First-principles data

Compound  Symmetry  System  Method  Volume [Å³/atom]
MoWIr2Co4 intermetallic  Cm  (2,2) superlattice  PBEsol  12
Y10CP  R-3m  2 + 2 superlattice  PBEsol  28
NiZn$_3$  I4/mmm, #139  -  optB88-vdW  13
Cs$_2$MoI$_3$Br$_3$  P$\bar{3}$m1, #164  superlattice with a 2 + 2 repeat  r2SCAN  39